First-principles data

Calculations on gaseous GeH3(NCO) (name: (isocyanato)germane) with binary-encounter-Bethe (BEB) theory on G0W0 levels//ωB97X-D3(BJ) (remark: not checked against measurements) yield a peak position of the electron-impact ionization cross section of 78 eV.

Calculations on gaseous SnCl3(OPh) (name: trichloro(phenoxo)tin) with binary-encounter-Bethe (BEB) theory on G0W0 levels//ωB97X-D3(BJ) (remark: not checked against measurements) yield a peak position of the electron-impact ionization cross section of 72 eV.

With binary-encounter-Bethe (BEB) theory on G0W0 levels//ωB97X-D3(BJ), we obtain for gaseous As(OH) (name: hydroxoarsenic) (remark: not checked against measurements) a peak position of the electron-impact ionization cross section of 68 eV.

Calculations on gaseous CH2F (name: fluoromethyl radical) with binary-encounter-Bethe (BEB) theory on G0W0 levels//ωB97X-D3(BJ) (remark: not checked against measurements) yield a peak position of the electron-impact ionization cross section of 94 eV.

With binary-encounter-Bethe (BEB) theory on G0W0 levels//ωB97X-D3(BJ), we obtain for gaseous Ge(NH2)3 (name: triamidogermanium) (remark: not checked against measurements) a peak position of the electron-impact ionization cross section of 71 eV.

Calculations on gaseous AsH2(SiH3) (name: (silyl)arsine) with binary-encounter-Bethe (BEB) theory on G0W0 levels//ωB97X-D3(BJ) (remark: not checked against measurements) yield a peak position of the electron-impact ionization cross section of 56 eV.

Calculations on gaseous In(CH2SiMe3)Cl2 (name: dichloro(trimethylsilylmethyl)indium) with binary-encounter-Bethe (BEB) theory on G0W0 levels//ωB97X-D3(BJ) (remark: not checked against measurements) yield a peak position of the electron-impact ionization cross section of 70 eV.

Calculations on gaseous AsCl2(SH) (name: dichloro(sulfanyl)arsine) with binary-encounter-Bethe (BEB) theory on G0W0 levels//ωB97X-D3(BJ) (remark: not checked against measurements) yield a peak position of the electron-impact ionization cross section of 64 eV.